crystal  space group  functional  mean Bader charge (Sr) [e]  mean Bader charge (Mg) [e]  mean Bader charge (Ga) [e]  mean Bader charge (Al) [e]
SrMgGaAl₂  Imm2, #44  r²SCAN  1.34  1.45  -2.04  -0.37